MACE-MPA-0 (machine-learned potential) gives Cs2RbMg3H9 (space group R-3m) an enthalpy of formation of -0.31 eV/atom.

DFT (r2SCAN) predicts that Hg2Pb2AsP2Sb (space group C2) has an enthalpy of formation of 0.13 eV/atom.

DFT (LDA) gives TaRu2Al3 (space group P4mm) (remark: doubtful: it includes the strain energy of another functional's geometry) an enthalpy of formation of -0.53 eV/atom.

TM gives MgHg2Te3 (space group Cmc21) an enthalpy of formation of -0.31 eV/atom.